Compound, System, Method, Remark, Result
"SnS-type monolayer of SnGeSe2 (Ge and Se above, Sn and Se below)", geometry optimization started from a polar phase, LDA, not checked against measurements, absolute VBM position (referenced to the vacuum above) -4.689 eV; conduction band edge E_c relative to the vacuum level on the upper side -3.923 eV
bilayer of GaSe-type GaInS2 (S-In-Ga-S from the bottom) on ZrS2 in AbC BaaB stacking, "stacking listed bottom to top, anions in uppercase, layers strained to a common in-plane lattice constant", optB86b-vdW, not checked against measurements, absolute VBM position (referenced to the vacuum above) -6.203 eV; conduction band edge E_c relative to the vacuum level on the upper side -5.076 eV
"PtSSe(S-Pt-Se)/GaS in AbbA BaC stacking, PtSSe on top and its atoms listed from the bottom", "stacking listed bottom to top, anions in uppercase, layers strained to a common in-plane lattice constant", rev-vdW-DF2, not checked against measurements, absolute VBM position (referenced to the vacuum above) -5.433 eV; conduction band edge E_c relative to the vacuum level on the upper side -4.288 eV
bilayer of GaSe-type Ga2SSe (S-Ga-Ga-Se from the bottom) on HfS2 in AbC BccB stacking, "stacking listed bottom to top, anions in uppercase, layers strained to a common in-plane lattice constant", HSE06 on r2SCAN+rVV10 geometries, not checked against measurements, "valence-band maximum (VBM) energy referenced to the upper vacuum level, at a fraction 0.17 of the path from Γ to K -6.390 eV; VBM weight on layer 1 from the bottom 10 %; VBM weight on layer 2 from the bottom 90 %; conduction band edge at M with respect to the vacuum level above the slab -4.708 eV; share of the CBM partial charge density in layer 1 from the bottom 100 %; share of the CBM partial charge density in layer 2 from the bottom 0.00 %"